DFT results

[r²SCAN] Sr4Ag3In (space group Pmm2): ratio of absorption cross-section to particle volume for a small sphere suspended in water at wavelengths of 400 to 700 nm = 43 μm²/μm³, ratio of absorption cross-section to particle volume for a small sphere suspended in water at wavelengths of 700 to 1350 nm = 6.6 μm²/μm³